Simulation summary

Within r²SCAN+rVV10, the reaction O-H* + Hf(MeCp)2Me(OMe) → O-Hf(MeCp)2(OMe)* + CH4 (Hf(MeCp)2Me(OMe) = methoxo(methyl)bis(methylcyclopentadienyl)hafnium) at a full inhibitor layer of acetic acid (bound by AcOH + OH* → C2H3O2* + H2O; 3.4 per nm²) on a-SiO<sub>2</sub> with a surface OH coverage of 4.1 per nm² (in-plane cell area 1.45 nm²) (remark: one patch of a glass that a learned potential made; the slab has a lower form) is found to have a Bader partial charge on the reacting O atom in the transition-state structure of -1.54 e, a Bader partial charge on the reacting H atom in the transition-state structure of 0.49 e, a Bader partial charge on the reacting Hf atom in the transition-state structure of 2.36 e and a Bader partial charge on the reacting C atom in the transition-state structure of -0.47 e.